Calculated properties

compound; space group; functional; result
Pt8V; I4/mmm; DFT-r2SCAN; "highest phonon frequency ω_max 215 1/cm; ⟨ω_ph⟩ 129 1/cm; Debye temperature Θ_D based on the mean phonon frequency ⟨ω⟩ 247 K; maximum phonon gap width Δω_max 0 1/cm; zero-point energy correction 23.9 meV per atom; specific heat at constant volume at 298 K 0.134 J/g·K"
BaBiSe2O6Cl; Cmc21; DFT-r2SCAN; "highest phonon frequency ω_max 826 1/cm; maximum ω_LO(Γ) 826 1/cm"
Na2SrV4O12; P4/nbm; DFT-r2SCAN; "highest phonon frequency ω_max 1019 1/cm; maximum ω_LO(Γ) 1014 1/cm; ⟨ω_ph⟩ 381 1/cm; Debye temperature Θ_D based on the mean phonon frequency ⟨ω⟩ 730 K; maximum phonon gap width Δω_max 134 1/cm; zero-point energy correction 70.8 meV per atom"
Ta3GdO9; C2/m; DFT-r2SCAN; "highest phonon frequency ω_max 940 1/cm; maximum ω_LO(Γ) 940 1/cm; ⟨ω_ph⟩ 369 1/cm; Debye temperature Θ_D based on the mean phonon frequency ⟨ω⟩ 708 K; maximum phonon gap width Δω_max 0 1/cm; zero-point energy correction 68.7 meV per atom"